Simulation summary

With r2SCAN meta-GGA, we obtain for HfMo<sub>2</sub>NbN<sub>4</sub> (space group Pmm2, No. 25) (remark: doubtful: the average over energy may be far from the value at the Fermi level itself, and can even change the other way) a density of states within about 0.2 eV of the Fermi level of 0.290 states/eV per atom.
With HSE06 hybrid DFT, we obtain for MoPd3 (space group R-3m) (+6.75% shear strain between [1-100] and [11-20]) a density of states within about 0.2 eV of the Fermi level of 0.676 states/eV per atom, a mean Fermi velocity of 5.791 10⁵ m/s, an energy relative to the unstrained cell of 9.036 meV/atom and a shear stress of 2.899 GPa.
With rVV10, we obtain for MoOBr<sub>2</sub>I<sub>2</sub> (space group C2/m, No. 12) (under biaxial strain of +0.75% in the (001) plane) a density of states within about 0.2 eV of the Fermi level of 0.326 states/eV per atom, an energy relative to the unstrained cell of 1.210 meV/atom and a mean in-plane stress, positive in tension of 0.953 GPa.
With r²SCAN+SOC, we obtain for TiTaSb (space group I4/mmm, No. 139) (applied [001]–[110] shear of +5.4%) a density of states within about 0.2 eV of the Fermi level of 0.552 states/eV per atom, an energy relative to the unstrained cell of 7.180 meV/atom and a shear stress of 2.203 GPa.
Calculations on MoSiB<sub>4</sub> (space group Immm, No. 71) with HSE06 hybrid DFT yield a density of states within about 0.2 eV of the Fermi level of 0.210 states/eV per atom.
With r2SCAN meta-GGA, we obtain for V<sub>5</sub>WC<sub>3</sub> (space group P3m1, No. 156) (in the Nb<sub>5</sub>WC<sub>3</sub> lattice) (remark: doubtful: a control may not isolate what it is meant to, or may not be quite as described) a density of states within about 0.2 eV of the Fermi level of 0.690 states/eV per atom.
Calculations on ordered NiGa<sub>0.5</sub>Al<sub>0.5</sub> (space group P6<sub>3</sub>/mmc, No. 194) with r2SCAN meta-GGA yield a density of states within about 0.2 eV of the Fermi level of 0.429 states/eV per atom and an energy relative to the Fm-3m structure of 51.34 meV/atom.
Calculations on AuCu3-type YPd<sub>3</sub> with r2SCAN meta-GGA yield a density of states within about 0.2 eV of the Fermi level of 0.407 states/eV per atom, a mean Fermi velocity of 5.165 10⁵ m/s, a Drude plasma energy (mean over directions) of 4.719 eV and a resistivity times mean free path, ρλ (mean over directions) of 16.75 10⁻¹⁶ Ω m².
With revTPSS, we obtain for MgYScPt2 (space group I-4m2) a density of states within about 0.2 eV of the Fermi level of 0.708 states/eV per atom.
Calculations on InPbTe (space group R-3m, No. 166) (in the InGeTe lattice) with DFT-LDA yield a density of states within about 0.2 eV of the Fermi level of 0.197 states/eV per atom.
Calculations on La2PtAl3 (space group R-3m) with WC yield a density of states within about 0.2 eV of the Fermi level of 0.552 states/eV per atom.
With HSE06 hybrid DFT, we obtain for Lu2ZrInO (space group No. 123) (on the lattice of Y2ZrInO) a density of states within about 0.2 eV of the Fermi level of 0.636 states/eV per atom.
With r²SCAN+D3(BJ)+SOC, we obtain for Hf<sub>2</sub>C (space group R-3m, No. 166) a density of states within about 0.2 eV of the Fermi level of 0.586 states/eV per atom and a mean Fermi velocity of 3.847 10⁵ m/s.
Calculations on BaCuSn3 (space group I4mm) (-1% biaxial strain in the (100) plane) with DFT-LDA yield a density of states within about 0.2 eV of the Fermi level of 0.291 states/eV per atom.
With TPSS, we obtain for SrAu2Sn2 (space group I4/mmm) (on the lattice of SrAu2Al2) a density of states within about 0.2 eV of the Fermi level of 0.371 states/eV per atom.
With HSE06 hybrid DFT, we obtain for Ca<sub>3</sub>MgCu<sub>2</sub> (space group P4/mmm, No. 123) (under biaxial strain of -0.5% in the (100) plane) a density of states within about 0.2 eV of the Fermi level of 0.684 states/eV per atom.
With HSE06 hybrid DFT, we obtain for Ca<sub>2</sub>LuS<sub>3</sub> (space group P-3m1, No. 164) a density of states within about 0.2 eV of the Fermi level of 0.194 states/eV per atom.
With DFT-LDA, we obtain for BaMgZnGa<sub>2</sub> (space group I-4m2, No. 119) (under uniaxial strain of +1% in the [110] direction) a density of states within about 0.2 eV of the Fermi level of 0.465 states/eV per atom.
Calculations on Mn<sub>3</sub>Mo (space group Immm, No. 71) (under biaxial strain of -2.4% in the (001) plane) with r2SCAN meta-GGA (remark: doubtful) yield a density of states within about 0.2 eV of the Fermi level of 0.579 states/eV per atom, a mean Fermi velocity of 3.419 10⁵ m/s, a spin polarisation near the Fermi level of -27.07 %, a largest spin moment on one atom of 3.355 μB, an energy relative to the unstrained cell of 15.31 meV/atom and a mean in-plane stress, positive in tension of -7.293 GPa.
Calculations on EuGe2-type BaSi<sub>2</sub> with SOGGA yield a density of states within about 0.2 eV of the Fermi level of 0.393 states/eV per atom and a mean Fermi velocity of 5.896 10⁵ m/s.
With r²SCAN+rVV10, we obtain for MgZn<sub>5</sub> (space group P-6m2, No. 187) a density of states within about 0.2 eV of the Fermi level of 0.227 states/eV per atom.
Calculations on La<sub>2</sub>GaAl<sub>2</sub>Ge (space group P-6m2, No. 187) (under biaxial strain of -0.5% in the (0001) plane) with HISS+SOC yield a density of states within about 0.2 eV of the Fermi level of 0.354 states/eV per atom, an energy relative to the unstrained cell of 0.727 meV/atom and a mean in-plane stress, positive in tension of -1.016 GPa.
Calculations on RhCo<sub>5</sub> (space group P4/mmm, No. 123) with DFT (PBEsol) yield a density of states within about 0.2 eV of the Fermi level of 1.302 states/eV per atom, a spin polarisation near the Fermi level of -46.34 %, a shear modulus (Hill average) of 112.5 GPa, a Young's modulus (Hill average) of 291.7 GPa, an elastic constant C11 of 417.8 GPa and an elastic constant C12 of 100.5 GPa.
With r2SCAN meta-GGA, we obtain for ordered CdS<sub>0.4</sub>Se<sub>0.4</sub>Te<sub>0.2</sub> (space group R3m, No. 160) a density of states within about 0.2 eV of the Fermi level of 0.111 states/eV per atom.
Calculations on GaAgTe4 (space group P2/m) (at 1 GPa) with DFT (PBEsol) yield a density of states within about 0.2 eV of the Fermi level of 0.478 states/eV per atom.
Calculations on Ga<sub>2</sub>Al<sub>3</sub>PN<sub>4</sub> (space group R3m, No. 160) with r2SCAN meta-GGA yield a density of states within about 0.2 eV of the Fermi level of 0.076 states/eV per atom.
With LDA (VWN), we obtain for ordered Si<sub>0.75</sub>Sn<sub>0.25</sub> (space group Pm-3m, No. 221) (remark: doubtful) a density of states within about 0.2 eV of the Fermi level of 0.403 states/eV per atom.
Calculations on LaGa<sub>2</sub>Ge<sub>2</sub> (space group P-3m1, No. 164) with BEEF-vdW yield a density of states within about 0.2 eV of the Fermi level of 0.376 states/eV per atom.
With r2SCAN meta-GGA, we obtain for Y2AgGe (space group Amm2) a density of states within about 0.2 eV of the Fermi level of 0.575 states/eV per atom, a mean Fermi velocity of 3.006 10⁵ m/s, a Drude plasma energy (mean over directions) of 2.534 eV and a resistivity times mean free path, ρλ (mean over directions) of 31.19 10⁻¹⁶ Ω m².
With HSE06 hybrid DFT, we obtain for IrGe (space group P213) a density of states within about 0.2 eV of the Fermi level of 0.113 states/eV per atom.
Calculations on Zr<sub>4</sub>In<sub>2</sub>BO (space group P-3m1, No. 164) with r2SCAN meta-GGA yield a density of states within about 0.2 eV of the Fermi level of 0.513 states/eV per atom.
With HSE06 hybrid DFT, we obtain for ZrTaFe2 (space group P4/mmm) (on the lattice of ZrTaRu2) a density of states within about 0.2 eV of the Fermi level of 0.605 states/eV per atom, a spin polarisation near the Fermi level of -28.28 % and a largest spin moment on one atom of 2.806 μB.